Calculated properties

amorphous phase of Hf₂Si₂O₅N₂, reaction Si-O + HBr → Si-Br + H-O of one molecule with one Si-O bond, at one 1.6 Å bond picked for a low transition state and for a low product, with the attacked Si bonded to 3 O and 1 N, and the leaving O to 1 Si and 1 Hf at an angle of 137° to the bond by rev-vdW-DF2 on r2SCAN+rVV10 geometries (remark: barely checked against measurements; a learned potential made the glass; probably about 0.2 eV too low, to judge by coupled cluster on molecules; the search is unsure in glasses with a metal; the highest of 2 saddles; the attacked bond doesn't fully break) -> transition-state energy (relative to the free gas and the empty glass) 0.99 eV
amorphous Si₂N₂O with 1.7 × 10¹⁴ NH₂/cm², 3.4 × 10¹⁴ OH/cm² and 3.4 × 10¹⁴ NH/cm², etch step (*NH)2(*O)SiF + HF(g) + NH3(g) → (*NH)2SiF2 + *OH + NH3(g) (HF breaking the Si-O back bond, with NH3 as the proton's relay), at the Si that starts bonded to F at 1.59, O at 1.64, N at 1.69 and N at 1.71 Å, whose 1.64 Å bond breaks, 1.18 nm² cell by r2SCAN+rVV10 (remark: this method missed its lab check on barriers; its edge-sharing tetrahedra may be unusually reactive; one patch of a glass that a learned potential made; one site of one small amorphous model; the surface is metastable, as it has a lower form) -> transition-state energy (relative to the separated reactants) -0.52 eV, reverse barrier (from the adsorbed products) 0.70 eV